compound	space group	case	theory	result
K2Rb2SeTe	R3m	-	MACE-MPA-0 (machine-learned potential)	K_0 13 GPa
La2RuSe	P4/mmm	-	DFT-HSE06	K_0 69 GPa
CuIn₂SnBi	P3m1, #156	-	MS2	N(E) within ~0.2 eV of E_F 0.529 states/eV per atom
Co₄Zn	I4/m, #87	under 12 GPa pressure	LDA (VWN)	net spin moment 1.12 μB/atom
La₂AgCd₃	P-6m2, #187	-	DFT-PBEsol	Debye characteristic temperature from elastic data 211.8 K
SrNiCuGa	R3m, #160	-	DFT-r2SCAN	average volume per atom 20.0 Å³/atom
MnGaGe	P4/nmm, #129	under uniaxial strain of -2.4% in the [100] direction	MACE-MPA-0 (machine-learned potential)	wavenumber of the lowest-lying optical phonon at the Brillouin zone centre (negative if imaginary) 93.65 cm^-1
Li₂BeGeSe₄	I-4, #82	-	r²SCAN+D3(BJ)	direction-averaged hole mass m_h (harmonic mean) 0.482 m_e